Task: estimate the r²SCAN result for tetragonal HgNa2O2 (No. 139).
Answer: high-frequency dielectric constant ε_∞ (r2SCAN) 3.45

Q: What does HSE06 give for tetragonal Bi2CoFeO6 (No. 99)?
A: The calculated E_gap is 2.67 eV.

Task: estimate the B3LYP result for tetragonal Al7Cu8GaS32Zn16 (No. 121).
Answer: ΔE_f -1.04 eV/atom

Q: What does r²SCAN give for the (112) surface of Pd2Bi (I4/mmm)?
A: The surface energy γ is 0.91 J m⁻².

Task: estimate the r2SCAN+U result for the (010) surface of Ca2FeMoO6 (P21/c).
Answer: ΔE_H* (anion site) -0.59 eV

Task: estimate the r²SCAN result for interstitial Si in Pd6Al5 (Immm).
Answer: volume occupied by a single inserted Si atom 7.4 Å^3 and change in total cell magnetisation on addition of one silicon atom 0.00 μB

Task: estimate the HSE06 result for orthorhombic KNaTe (No. 62).
Answer: calculated E_gap 2.89 eV

Q: What does r²SCAN give for the (001) surface of KSrBi2 (C2/m)?
A: The surface energy γ is 0.13 J m⁻².

Q: What does r²SCAN give for Ti3Ga3C5 (P63/mmc)?
A: The average volume per atom is 11.1 Å^3/atom.

Task: estimate the r²SCAN result for orthorhombic CuGe2Nd3 (No. 62).
Answer: bulk modulus K 69 GPa

Task: estimate the BEEF-vdW, on RPBE's structures result for the (111) surface of tetragonal dihafnium nitride (Hf2N) (No. 136).
Answer: E_ads(H) from BEEF-vdW -1.13 eV

Task: estimate the r²SCAN result for rhombohedral As2Cu4K (No. 166).
Answer: ΔE_f -0.23 eV/atom

Task: estimate the r²SCAN result for ZnGaPS (R3m).
Answer: clamped-ion dielectric permittivity ε(∞) 7.23

Q: What does r2SCAN+rVV10 give for tetragonal Cu4Te4Zr (No. 121)?
A: The ΔE_f is -0.36 eV/atom.

Q: What does DD-RSH-CAM give for Ba2SiTe4 (P21/m)?
A: The bandgap calculated with the DD-RSH-CAM functional is 2.07 eV.

Task: estimate the HSE06+D3 result for orthorhombic BaO7Te2Zn (No. 40).
Answer: ΔE_f -1.64 eV/atom

Task: estimate the vdW-DF3-opt2 result for 1T-HfSe2 (P-3m1).
Answer: mass density 7.56 g/cm³ and E_compound − E_competing phases -158 meV per atom
Experiment gives HfSe2 (P-3m1) a density of 7.46 g/cm³.

Q: What does BEEF-vdW give for tetragonal GeZr2 (No. 140)?
A: The calculated E_gap is 0.00 eV.

Q: What does r2SCANh give for Zn8ZrSn15O40 (Cm)?
A: The calculated band gap in the presence of spin-orbit coupling is 2.78 eV, the mass density is 6.07 g/cm³ and the E_compound − E_competing phases is 89 meV per atom.

Task: estimate the r²SCAN result for monoclinic BiO3Sr.
Answer: mass density 7.38 g/cm³, E_compound − E_competing phases -4 meV per atom and atomization energy per atom 4.49 eV/atom

Task: estimate the r²SCAN result for monoclinic BiScSe3 (No. 11).
Answer: magnetic moment per atom 0.00 Bohr magnetons per atom

Task: estimate the HSE06 result for monoclinic AlGa2InO6 (No. 8).
Answer: calculated E_g^dir 4.17 eV, calculated band gap in the presence of spin-orbit coupling 4.07 eV, mass density 5.67 g/cm³ and E_compound − E_competing phases 47 meV per atom

Q: What does G0W0 with spin-orbit coupling give for spinel Y2CdSe4 (Fd-3m)?
A: The calculated E_gap is 1.89 eV.

Q: What does r2SCAN+rVV10 give for tetragonal CdTe2Zn (No. 115)?
A: The crystal elongation from the Wulff construction is 1, the particle flatness (Wulff model) is 1.023, the area fraction of the dominant facet family in the Wulff shape is 66 %, the weighted surface energy of the Wulff shape is 0.40 J m⁻², the ΔE_f (5 nm particle) is -0.412 eV/atom and the degree of sphericity of the equilibrium crystal habit is 0.91.